First-principles data

* polar Pca2₁ Hf0.5Zr0.5O2 containing Lu on 6.25% of cation sites together with compensating O-site vacancies on 1.56% of O sites, (001)-oriented film at 0% epitaxial strain, biaxial, one Hf15Zr15Lu2O63 special quasirandom structure, uniform switching in which polar layers become spacers and vice versa: r2SCAN+rVV10 mean anion travel with respect to the cation sublattice 0.538 angstrom, effective charge of an anion over its travel -1.96 e